With DFT (r2SCAN), we obtain for a neutral selenium vacancy (site 2 of 3) in Sc5TeSe5 in P-1, #2 (periodic cell with 33 atoms) an average displacement of first-nearest-neighbor atoms away from the defect site of 0.065 Å and a greatest distance moved by any host atom of 0.183 Å.
Calculations on a neutral lanthanum vacancy (next to 5 Ge and 2 Pd) in PdLa3Ge3 in Imm2, #44 (periodic cell with 35 atoms) with DFT (r2SCAN) yield an average displacement of first-nearest-neighbor atoms away from the defect site of 0.031 Å and a greatest distance moved by any host atom of 0.151 Å.
Calculations on a neutral arsenic vacancy (site 5 of 6) in Al7As6Sb in R3m, #160 (periodic cell with 42 atoms) with DFT (r2SCAN) yield an average displacement of first-nearest-neighbor atoms away from the defect site of -0.255 Å and a greatest distance moved by any host atom of 0.525 Å.
Calculations on a neutral Ca vacancy in Ca3TaNb3N8 in R-3m (30-atom cell) with DFT (r2SCAN) yield an average displacement of first-nearest-neighbor atoms away from the defect site of 0.077 Å and a greatest distance moved by any host atom of 0.258 Å.
With DFT (r2SCAN), we obtain for a neutral nitrogen vacancy (next to 1 Al, 4 Sc and 1 Y) in AlSc4Y3N8 in P2, #3 (periodic cell with 32 atoms) an average displacement of first-nearest-neighbor atoms away from the defect site of 0.086 Å and a greatest distance moved by any host atom of 0.190 Å.
Calculations on neutral iridium on the zinc site in ZnIr3Hf4 in I4/mmm, #139 (periodic cell with 32 atoms) with DFT (r2SCAN) yield an average displacement of first-nearest-neighbor atoms away from the defect site of 0.010 Å and a greatest distance moved by any host atom of 0.178 Å.
Calculations on neutral palladium on the scandium site (next to 8 Pd and 6 Sc) in Pd3IrSc4 in P4/mmm, #123 (periodic cell with 32 atoms) with DFT (r2SCAN) yield an average displacement of first-nearest-neighbor atoms away from the defect site of 0.000 Å and a greatest distance moved by any host atom of 0.260 Å.
With DFT (r2SCAN), we obtain for a neutral Si vacancy (6-fold site) in LaRhSi2 in P21/m (32-atom cell) an average displacement of first-nearest-neighbor atoms away from the defect site of 0.063 Å and a greatest distance moved by any host atom of 0.209 Å.